First-principles data

Within r2SCAN+rVV10, HfLuRb2O3N (Pnma) is found to have a cell volume per atom of 15.7 Å³/atom. Within G0W0 from r2SCAN, BeSrBa2O4 (P21/c) is found to have a calculated E_g (G0W0) of 4.88 eV. zeta-V2O5 was studied in r2SCAN+rVV10, where its bulk modulus B_0 equals 70 GPa. As measured, V2O5 (Pmmn) has a bulk modulus of 50 GPa. Pb2Nb5Te2 (I4/mmm) was studied in r2SCAN+rVV10, where its enthalpy of formation equals -0.15 eV per atom.